DFT results

Task: estimate the HSE06 result for Cs$_2$MnS$_2$ [Ibam].
Answer: calculated bandgap energy 3.41 eV

Task: estimate the r²SCAN result for MnZn$_3$ [P6$_3$/mmc].
Answer: G 44 GPa and E 114 GPa